We ran r2SCAN+U on NiZrTeO6 (P-31c) (at 600 K) and found that its upper cut-off frequency enclosing 50% of the integrated spectral thermal conductivity κ(ω) is 65 cm⁻¹ and its upper cut-off frequency enclosing 90% of the integrated spectral thermal conductivity κ(ω) is 288 cm⁻¹. We ran r2SCAN meta-GGA on Al2S3 (Cc) (at 300 K) and found that its upper cut-off frequency enclosing 50% of the integrated spectral thermal conductivity κ(ω) is 64 cm⁻¹ and its upper cut-off frequency enclosing 90% of the integrated spectral thermal conductivity κ(ω) is 152 cm⁻¹. When Mg2Si2AsP3 (C2) (at 300 K) is calculated with r2SCAN meta-GGA, the upper cut-off frequency enclosing 50% of the integrated spectral thermal conductivity κ(ω) is 58 cm⁻¹ and the upper cut-off frequency enclosing 90% of the integrated spectral thermal conductivity κ(ω) is 153 cm⁻¹. When Li2MnSiO4 (Pc) (at 600 K) is calculated with r2SCAN+U, the upper cut-off frequency enclosing 50% of the integrated spectral thermal conductivity κ(ω) is 70 cm⁻¹ and the upper cut-off frequency enclosing 90% of the integrated spectral thermal conductivity κ(ω) is 137 cm⁻¹.